DFT (r2SCAN) run on MoPt7S8Sn8 in P1 finished: maximum atomic magnetic moment μ_max = 1.11 μ_B, saturation magnetization = 0.00 T, E(lowest non-FM order) − E(FM) = -20 meV per magnetic atom
G0W0 with the Bethe-Salpeter equation (from r²SCAN) run on Mg(CH5N3)6(BH4)2 in R-3 finished: lowest direct exciton energy (G0W0+BSE) = 6.59 eV, calculated exciton binding energy Eb accounted for in the optical band gap = 1.25 eV
r²SCAN with spin-orbit coupling run on Ga2PSb in I-42d finished: overall single-axis fraction of the VBM spin texture (r2SCAN) = 50 %, r2SCAN spin splitting at the conduction band minimum = 7 meV, linear-in-k spin-splitting parameter of the conduction band edge from r²SCAN = 0.37 eV Å, Rashba contribution to the spin texture at the conduction band edge (r2SCAN) = 51 %, uniaxial spin fraction at the CB edge (r2SCAN) = 100 %, overall weight of one spin axis in the CB-edge spin texture with the r2SCAN meta-GGA = 50 %
the study of a defect (r²SCAN, against HSE06's band edges) run on Cu2In2S5Zn in Cm, arsenic substitutional on sulfur finished: mid-gap defect formation energy in the most favourable chemical-potential limit = 0.76 eV
DFT (r2SCAN) run on (1 1 4) Ge4La3Pd4 surface in Immm finished: surface energy σ = 1.01 J/m^2
DFT (r2SCAN) run on kesterite-type Cu2MgS4Sn finished: atomic volume = 20.6 Å³/atom
DFT (r2SCAN) run on Al5Co2Th in Immm finished: net magnetization = 0.00 μB per atom
DFT (PBEsol) run on (0 1 0) CuPSe surface in Pnma finished: surface energy σ = 0.45 J/m^2
hybrid DFT (HSE06) run on Bi2O2Sr5 in P4/mmm finished: heat of formation = -1.80 eV per atom
r²SCAN+rVV10 run on La4Bi3 in I-43d finished: ρ = 8.19 g/cm^3, E_compound − E_competing phases = 17 meV atom⁻¹, cohesive energy Ec = 4.64 eV per atom, DOS at the Fermi level = 0.68 per eV per atom
DFT (r2SCAN) run on Ca7F48GaNb8 in P-1 (remark: the magnetic order is undecided) finished: maximum atomic magnetic moment μ_max = 0.46 μ_B, saturation magnetization = 0.07 T, abs((N_↑ − N_↓)/(N_↑ + N_↓)) at EF = 100 %, E(lowest non-FM order) − E(FM) = 1 meV per magnetic atom
a search for surface states (r²SCAN) run on CdCu2SnTe4 in I-42m (remark: a narrow gap among heavy atoms, without spin-orbit coupling) finished: calculated energy range of the band gap covered by surface states = 0.00 eV, calculated energy by which filled surface states extend into the bandgap = 0.00 eV, calculated extent of unoccupied surface states into the band gap = 0.00 eV
DFT (r2SCAN) run on V2IrB2 in Pnnm, (110) surface finished: electron work function = 4.41 eV
r²SCAN+rVV10 run on AlLa2Sb4 in P-4m2 finished: ρ = 6.40 g/cm^3, E_compound − E_competing phases = 31 meV atom⁻¹, cohesive energy Ec = 4.26 eV per atom, DOS at the Fermi level = 0.26 per eV per atom
DFT (r2SCAN) run on NNb3 in Pnma, boron interstitial finished: Eb of one added B atom = 1.38 eV, ΔV on adding one B atom = 5.3 Å³, net spin moment change of the simulation cell after inserting one boron atom = 0.00 μ_B
DFT (r2SCAN) run on Ge2Zr in Cmcm, oxygen interstitial finished: ΔV on adding one O atom = 13.3 Å³, net spin moment change of the simulation cell after inserting one oxygen atom = 0.00 μ_B
DFT (r2SCAN) run on (1 1 0) Ag9SrZn2 surface in I41/amd finished: surface energy σ = 0.89 J/m^2
DFT (r2SCAN) run on CsSe4Y in P4/nbm finished: atomic volume = 29.8 Å³/atom
r²SCAN+rVV10 run on GaRhY2 in Fm-3m finished: net magnetization = 0.00 μB per atom
r²SCAN+rVV10 run on CoLaSb2 in P4/nmm finished: heat of formation = -0.74 eV per atom
DFT (r2SCAN) run on AlPaTc2 in Fm-3m finished: G = 41 GPa, elastic modulus (E) = 114 GPa
HSEsol run on F6SnZr in Fm-3m finished: net magnetization = 0.00 μB per atom
DFT (r2SCAN) run on (1 1 1) GaN2PdTi6 surface in Fm-3m finished: surface energy σ = 2.32 J/m^2
band alignment in G0W0 (on r²SCAN's bands) run on (1 0 0) Bi2STe2 surface in Pnma finished: E_vac − E_VBM (G0W0, lowest-energy surface) = 5.64 eV, electron affinity χ at the G_0W_0 level = 4.64 eV
r²SCAN, against HSE06's band edges run on O20Sn3Ti7 in Cmmm, cobalt substitutional on tin finished: donor ionisation energy (EC − ED) = 2.64 eV, acceptor transition level relative to the valence band maximum = 1.11 eV, depth of the defect's deepest level from the nearer band edge = 1.49 eV
hybrid DFT (HSE06) run on wurtzstannite Cu2GeHgS4 finished: heat of formation = -0.41 eV per atom
DFT (r2SCAN) run on AlO64Sc31 in Cm finished: ρ = 4.04 g/cm^3, E_compound − E_competing phases = 92 meV atom⁻¹, cohesive energy Ec = 6.35 eV per atom
hybrid DFT (HSE06) run on monoclinic double perovskite DyO6Sr2Ta finished: heat of formation = -3.28 eV per atom
DFT (r2SCAN) run on cubic O2Zr in Fm-3m finished: ρ = 6.21 g/cm^3, E_compound − E_competing phases = 56 meV atom⁻¹, cohesive energy Ec = 7.48 eV per atom [expt.: density 5.89 g/cm³ (cubic, single crystal, synthetic gem cubic zirconia); O2Zr (phase not stated): cohesive energy 7.6 eV per atom]
hybrid DFT (HSE06) run on F7Na2NiV in Imma finished: atomic volume = 12.7 Å³/atom
r²SCAN+rVV10 run on (0 0 1) Ca2FeRuSi2 surface in P-4m2 finished: surface energy σ = 0.59 J/m^2
r²SCAN+rVV10 run on spinel In2O4Zn finished: net magnetization = 0.00 μB per atom